{"formula": "RbGeBr2F", "sg": "P21/m", "xc": "r2SCAN+rVV10", "electron occupation of the 4p subshell per rubidium atom": 6.0, "centroid of the occupied Rb 4p PDOS (E_VBM = 0) [eV]": -9.45, "electron occupation of the 4s subshell per germanium atom": 1.7, "centroid of the occupied Ge 4s PDOS (E_VBM = 0) [eV]": -5.09, "electron occupation of the 4p subshell per germanium atom": 1.3, "centroid of the occupied Ge 4p PDOS (E_VBM = 0) [eV]": -2.68}
{"formula": "BaIrZn2Sn", "sg": "P4/mmm", "xc": "DFT (r2SCAN)", "ΔE_f [eV/atom]": -0.39}